Simulation summary

Compound, Symmetry, System, Theory, Remark, Surface formation energy [J m-2]
Nb2WCN2, Amm2, "(010) surface, 8.8 Å film", SevenNet-l3i5 (machine-learned potential), -, 2.3
ordered Cd0.5Zn0.5S0.5Se0.5, Pmc21, "(010)-oriented surface, 21.1 Å thick", PET-MAD-S 1.6+D3(BJ) (machine-learned potential), -, 0.6
hcp Hf, P63/mmc, "(10-10) surface, 13.9 Å film", r2SCAN meta-GGA, doubtful: it includes the strain energy of another functional's geometry, 2.1
TiAl, P-6m2, "(11-20)-oriented surface, 5.8 Å thick", DFT (PBE), -, 1.5